DFT results

* Cu1 Mg1 N4 Zr2 [P6_3/mmc]: a learned potential, on a structure that the potential relaxed and DFT didn't equilibrium volume V0 from ML force field relaxation only (no DFT relaxation) 12.47 Å³ per atom, MLIP formation energy (MLIP-relaxed structure, no DFT relaxation) -1.002 eV atom⁻¹, energy relative to competing phases from a machine-learning potential, on a geometry optimized with the potential but not with DFT 272 meV/atom
* C2 Cd3 K1 [Immm]: a learned potential, on a structure that the potential relaxed and DFT didn't equilibrium volume V0 from ML force field relaxation only (no DFT relaxation) 22.04 Å³ per atom, MLIP formation energy (MLIP-relaxed structure, no DFT relaxation) -0.002 eV atom⁻¹, energy relative to competing phases from a machine-learning potential, on a geometry optimized with the potential but not with DFT 60 meV/atom
* Hf7 Ni16 Si16 [P4/mmm]: a learned potential, on a structure that the potential relaxed and DFT didn't equilibrium volume V0 from ML force field relaxation only (no DFT relaxation) 13.67 Å³ per atom, MLIP formation energy (MLIP-relaxed structure, no DFT relaxation) -0.681 eV atom⁻¹, energy relative to competing phases from a machine-learning potential, on a geometry optimized with the potential but not with DFT 61 meV/atom
* Ca3 O9 Sc4 [C2/m]: a learned potential, on a structure that the potential relaxed and DFT didn't equilibrium volume V0 from ML force field relaxation only (no DFT relaxation) 12.06 Å³ per atom, MLIP formation energy (MLIP-relaxed structure, no DFT relaxation) -3.701 eV atom⁻¹, energy relative to competing phases from a machine-learning potential, on a geometry optimized with the potential but not with DFT 35 meV/atom
* LiLu2Pd [P4/nmm]: a learned potential, on a structure that the potential relaxed and DFT didn't equilibrium volume V0 from ML force field relaxation only (no DFT relaxation) 22.31 Å³ per atom, MLIP formation energy (MLIP-relaxed structure, no DFT relaxation) -0.419 eV atom⁻¹, energy relative to competing phases from a machine-learning potential, on a geometry optimized with the potential but not with DFT 80 meV/atom
* Au2 N3 Ti4 [P-3m1]: a learned potential, on a structure that the potential relaxed and DFT didn't equilibrium volume V0 from ML force field relaxation only (no DFT relaxation) 11.89 Å³ per atom, MLIP formation energy (MLIP-relaxed structure, no DFT relaxation) -1.305 eV atom⁻¹, energy relative to competing phases from a machine-learning potential, on a geometry optimized with the potential but not with DFT 44 meV/atom
* Al3 O12 Sm3 V2 [Ia-3d]: a learned potential, on a structure that the potential relaxed and DFT didn't equilibrium volume V0 from ML force field relaxation only (no DFT relaxation) 11.60 Å³ per atom, MLIP formation energy (MLIP-relaxed structure, no DFT relaxation) -3.428 eV atom⁻¹, energy relative to competing phases from a machine-learning potential, on a geometry optimized with the potential but not with DFT 2 meV/atom
* Al6 Cd3 Co4 Pd3 [Pmmm]: a learned potential, on a structure that the potential relaxed and DFT didn't equilibrium volume V0 from ML force field relaxation only (no DFT relaxation) 13.96 Å³ per atom, MLIP formation energy (MLIP-relaxed structure, no DFT relaxation) -0.523 eV atom⁻¹, energy relative to competing phases from a machine-learning potential, on a geometry optimized with the potential but not with DFT 97 meV/atom
* Al3 Hf1 Sc1 V1 [R3m]: a learned potential, on a structure that the potential relaxed and DFT didn't equilibrium volume V0 from ML force field relaxation only (no DFT relaxation) 17.44 Å³ per atom, MLIP formation energy (MLIP-relaxed structure, no DFT relaxation) -0.415 eV atom⁻¹, energy relative to competing phases from a machine-learning potential, on a geometry optimized with the potential but not with DFT 12 meV/atom
* Mg3 Mn2 O6 [C2/m]: a learned potential, on a structure that the potential relaxed and DFT didn't equilibrium volume V0 from ML force field relaxation only (no DFT relaxation) 10.17 Å³ per atom, MLIP formation energy (MLIP-relaxed structure, no DFT relaxation) -2.616 eV atom⁻¹, energy relative to competing phases from a machine-learning potential, on a geometry optimized with the potential but not with DFT 30 meV/atom
* C3 Ta6 Te1 [R-3m]: a learned potential, on a structure that the potential relaxed and DFT didn't equilibrium volume V0 from ML force field relaxation only (no DFT relaxation) 15.64 Å³ per atom, MLIP formation energy (MLIP-relaxed structure, no DFT relaxation) -0.320 eV atom⁻¹, energy relative to competing phases from a machine-learning potential, on a geometry optimized with the potential but not with DFT 367 meV/atom
* CsHf9N12 [C2/m]: a learned potential, on a structure that the potential relaxed and DFT didn't equilibrium volume V0 from ML force field relaxation only (no DFT relaxation) 15.78 Å³ per atom, MLIP formation energy (MLIP-relaxed structure, no DFT relaxation) -1.640 eV atom⁻¹, energy relative to competing phases from a machine-learning potential, on a geometry optimized with the potential but not with DFT 67 meV/atom